At the PBEsol level, a LaIrCoO6(11-20) slab (space group #149) (7.6 Å thick) (remark: doubtful) shows a surface energy of 1.25 J/m2.

According to r2SCAN, a V3Mo2Ru(010) slab (space group #65) (12.8 Å thick) has a surface energy of 2.92 J/m2.